Q: What does r²SCAN give for the point defect Heᵢ× in AuAg₂GeSe₄ [No. 82] (32-atom cell, from the pure elements)?
A: The ΔEf is 0.5 eV.

Task: estimate the GGA-PBEsol result for La₃YSc₂O₉ [No. 8].
Answer: calculated widest band gap in the vicinity of the Fermi level 3.645 eV and calculated gap between the highest occupied and lowest unoccupied levels 3.645 eV

Q: What does rev-vdW-DF2 give for the point defect V_Sn× in a sheet of PdSnSe₄ (36-atom cell, from the pure elements) (remark: doubtful: it includes the strain energy of another functional's geometry)?
A: The ΔEf is 3.5 eV.

Task: estimate the HSE06+D3(BJ) result for ordered NbMo₀.₅W₀.₅Se₄ [No. 6] (remark: doubtful: it includes the strain energy of another functional's geometry).
Answer: formation enthalpy -0.8 eV/atom